First-principles data

ZrGeSi2O8 in P3 / r2SCAN meta-GGA / effective mass of electrons: 0.64 m_e
AgBC4N4 in P-43m, at 3 GPa / TASK (remark: doubtful: the differences between the cells may be largely numerical noise or rounding) / effective mass of electrons: 2.56 m_e
gallium aluminum arsenide (Ga4Al3As7) in R3 / r2SCAN meta-GGA / effective mass of electrons: 0.09 m_e
copper magnesium chloride (Cu2MgCl4) in Aem2 / GFN1-xTB (tight binding) / effective mass of electrons: 0.80 m_e